Computed values

With r²SCAN-D4//ωB97X-D3(BJ), we obtain for the gas-phase dissociative ionization e⁻ + MoOCl(NMe2) → MoOCl + NMe2⁺ + 2 e⁻ (remark: not checked against measurements; a ground state's spin is unsure; the ion is taken intact, though it has a lower isomer) a thermochemical threshold energy at 0 K of 11.86 eV.
Calculations on the reaction O-H* + Hf(NMe2)4 → O-Hf(NMe2)3* + HNMe2 (Hf(NMe2)4 = tetrakis(dimethylamido)hafnium) at a full inhibitor layer of 1,2,4-triazole (bound by triazole + OH* → C2H2N3* + H2O; 4.2 per nm²), less one molecule per cell, on a-HfO2 (6.7 OH/nm²) (1.19 nm² cell, gas at 10 Pa) with transition-state theory on optB88-vdW//r²SCAN+rVV10 (remark: not checked against measurements; from a constrained structure, not a true saddle; one patch of a glass that a learned potential made; the top may be a constrained point on the way into the layer; with estimated vibrations) yield a log10 of the net rate per site in s⁻¹, ignoring competing reactions (150 °C) of -0.4, a log10 of the net rate per site in s⁻¹, ignoring competing reactions (250 °C) of -1.8 and a log10 of the net rate per site in s⁻¹, ignoring competing reactions (350 °C) of -2.8.
With r²SCAN+rVV10 on rescaled rev-vdW-DF2 geometries, we obtain for Br substituting for one Si atom in the outermost atomic layer of Si-terminated NiSi2(111) (Br relaxes off the site) (remark: the same calculation in rev-vdW-DF2 missed its lab check on pure metals; metastable, as the impurity lies lower away from the site) a substitution energy (Br taken from gaseous HBr minus ½ H2, Si returned to solid Si) of -0.02 eV and a segregation energy (from the like site 4.6 Å deep, negative if this site is favored) of -3.95 eV.
With LAK + Boltzmann transport with a constant relaxation time, we obtain for Cs5Cd2Tl11 (space group Amm2) (r2SCAN structure, axes a < c < b) (remark: the same calculation in r2SCAN missed its lab check on Hall coefficients for a constant mean free path; so anisotropic that a polycrystal's value can lie far from the mean) an ordinary weak-field Hall coefficient at 295 K (negative if electron-like) (field along a) of 54.3 ×10⁻¹⁰ m³/C, an ordinary weak-field Hall coefficient at 295 K (negative if electron-like) (field along b) of 24.3 ×10⁻¹⁰ m³/C, an ordinary weak-field Hall coefficient at 295 K (negative if electron-like) (field along c) of 19.8 ×10⁻¹⁰ m³/C and an ordinary weak-field Hall coefficient at 295 K (negative if electron-like) (averaged over directions) of 32.8 ×10⁻¹⁰ m³/C.
With rev-vdW-DF2, we obtain for NiCl2 adsorbed on Al/Ni-terminated NiAl(110) (remark: this method missed its lab check) an adsorption energy (negative if bound) of -3.10 eV and a formation energy (against Ni(s), HCl(g) and H2(g)) of -1.67 eV.
Calculations on an isolated [110] wire in vacuum, 0.98 nm in diameter, of TiN (titanium nitride) (space group Fm-3m) (24 atoms per repeat, as Ti12N12) with DFT-r2SCAN (remark: this method missed its lab check on elements' work functions; magnetic here, unlike the bulk, perhaps spuriously) yield a work function of 4.17 eV.
With r²SCAN (VASP), we obtain for H interstitial at the (111) intrinsic stacking fault in SiC (silicon carbide) (space group F-43m) (charge +1) (remark: not checked against measurements; uncertain by about 0.01 eV from the potential step across the fault) a segregation energy (on the lowest site in the fault, negative if bound, from the side of the polar fault on which the guest's energy is lower) of 0.031 eV and a segregation energy (on the lowest site near the fault, negative if bound, from the side of the polar fault on which the guest's energy is lower) of -0.015 eV.
Calculations on the gas-phase reaction BiH2(OtBu) → BiH2(OH) + Me2C=CH2 with transition-state theory on r²SCAN-D4//PBE0-D3(BJ) (remark: not checked against measurements) yield a log10 of the high-pressure rate constant in s⁻¹ (200 °C) of -9.7, a log10 of the high-pressure rate constant in s⁻¹ (300 °C) of -5.6 and a log10 of the high-pressure rate constant in s⁻¹ (400 °C) of -2.8.